DFT results

Crystal  Space group  Theory  Lowest optical phonon at the zone centre (negative if imaginary) [cm⁻¹]
CdB2C8N8  P-3m1  PET-MAD-S 1.6+D3(BJ) (machine-learned potential)  43.90
TaIr3O8  R-3  PBEsol  -59.43
Li2CdIn  No. 216  LDA  131.1
Co2NiRuAl4  No. 25  PBEsol  133.9